Calculated properties

hydrogen interstitial at the coincident-site interface joining RhAl(110) to the O-terminated α-quartz-type SiO2(0001) face, solute coverage 1 atom per 1.25 nm², 10:6 coincidence cell, 0° rotation, SiO2 strained 0.9% and -1.1% by r2SCAN (remark: this method missed its lab check; an idealized interface, with no sites tried inside the SiO2; the partner has distorted; the conductor would break within itself first; the fracture surfaces are metastable; the bare oxygen-rich face may have a lower form) => Δ(2γ_int) per solute atom in the Rice-Wang model, solute on the RhAl fracture surface (negative = embrittling) -0.11 eV, ΔW_sep (solute on the RhAl fracture surface) -0.01 J/m2